Computed values

crystal & space group & theory & remark & E$_f$ [eV atom⁻¹] \\
\hline
ZnAlGaSe$_2$S$_2$ & P222 & SevenNet-l3i5 (machine-learned potential) & - & -0.80 \\
Mn$_4$FeNi$_{15}$ & P4/mmm & optB86b-vdW & doubtful: it includes the strain energy of another functional's geometry & -0.09 \\
Ca3Ni7Si2 & R-3m & PBEsol & - & -0.44 \\
AgAu$_3$In$_8$ & P422 & PBEsol & - & -0.15 \\
MgAu2Ga & P63/mmc & vdW-DF-cx & doubtful: it includes the strain energy of another functional's geometry & -0.40 \\
RbMgAuTe2 & Cmme & HSE06 & - & -0.87 \\
Pt$_5$Ag & Cmmm & vdW-DF-C09 & doubtful: it includes the strain energy of another functional's geometry & 0.03 \\
Mo2CoNi3Si6 & Pm & WC & doubtful: it includes the strain energy of another functional's geometry & -0.32 \\
RbK₃C₄O₄ & #38 & WC & doubtful: it includes the strain energy of another functional's geometry & -0.82 \\
Sc4TeSe3 & Pm-3m & PET-OMat-S (machine-learned potential) & - & -1.42 \\
Y$_4$Si$_5$Ge & C2/m & r2SCAN & - & -0.73 \\
La$_2$AsTe & Pmmn & PBEsol & - & -1.62 \\